Simulation summary

r2SCAN predicts that Y3IrO6 (R-3) (at 300 K) has an intragranular κ$_{lat}$ along the a axis (grain size 100 nm) of 5.4 W/(m·K), a κ$_{L}$ ∥ b (within one 100 nm grain) of 5.4 W/(m·K) and a c-axis κ$_{ph}$ within one 100 nm crystallite of 4.0 W/(m·K). r2SCAN+U predicts that TiMn$_{2}$CoO$_{6}$ (R3) (T/K = 600) has an intragranular κ$_{lat}$ along the a axis (grain size 100 nm) of 3.5 W/(m·K), a κ$_{L}$ ∥ b (within one 100 nm grain) of 3.5 W/(m·K) and a c-axis κ$_{ph}$ within one 100 nm crystallite of 2.6 W/(m·K). r2SCAN predicts that Cu$_{3}$In$_{2}$P$_{4}$O$_{16}$ (P2$_{1}$/c) (T/K = 600) has an intragranular κ$_{lat}$ along the a axis (grain size 100 nm) of 1.6 W/(m·K), a κ$_{L}$ ∥ b (within one 100 nm grain) of 2.0 W/(m·K) and a c-axis κ$_{ph}$ within one 100 nm crystallite of 1.8 W/(m·K). r2SCAN gives tetragonal ZrF$_{4}$ (T/K = 600) an intragranular κ$_{lat}$ along the a axis (grain size 100 nm) of 2.2 W/(m·K), a κ$_{L}$ ∥ b (within one 100 nm grain) of 2.2 W/(m·K) and a c-axis κ$_{ph}$ within one 100 nm crystallite of 2.9 W/(m·K). r2SCAN gives CuGeSiP3 (Cm) (at 300 K) an intragranular κ$_{lat}$ along the a axis (grain size 100 nm) of 7.6 W/(m·K), a κ$_{L}$ ∥ b (within one 100 nm grain) of 13 W/(m·K) and a c-axis κ$_{ph}$ within one 100 nm crystallite of 7.0 W/(m·K). r2SCAN predicts that AlNdGe$_{2}$O$_{7}$ (P2$_{1}$/c) (T/K = 300) has an intragranular κ$_{lat}$ along the a axis (grain size 100 nm) of 3.5 W/(m·K), a κ$_{L}$ ∥ b (within one 100 nm grain) of 4.6 W/(m·K) and a c-axis κ$_{ph}$ within one 100 nm crystallite of 3.4 W/(m·K). r2SCAN+rVV10 gives Ba$_{2}$GeAs$_{2}$ (P2$_{1}$/c) (T/K = 300) an intragranular κ$_{lat}$ along the a axis (grain size 100 nm) of 1.2 W/(m·K), a κ$_{L}$ ∥ b (within one 100 nm grain) of 1.3 W/(m·K) and a c-axis κ$_{ph}$ within one 100 nm crystallite of 1.3 W/(m·K). r2SCAN gives AuRbO$_{2}$ (Cmcm) (T/K = 600) an intragranular κ$_{lat}$ along the a axis (grain size 100 nm) of 0.35 W/(m·K), a κ$_{L}$ ∥ b (within one 100 nm grain) of 0.71 W/(m·K) and a c-axis κ$_{ph}$ within one 100 nm crystallite of 4.8 W/(m·K).